At the DFT-PBEsol level, the band of the torsion of OH bonded to Si (the lower in wavenumber of 2 such; one mode per cell) at the reacting site after the step O-H* + SiMe3(NEt2) → O-SiMe2(NEt2)* + CH4 on alpha-cristobalite SiO2 (101) surface carrying 4.9 × 10¹⁴ single silanols/cm² (cell covering 1.6 square nanometres) (remark: not checked against measurements; the product may have lower forms; less sure, as it couples to atoms that were held) shows an infrared intensity (per cell, field normal to the surface) of 9.4 km/mol.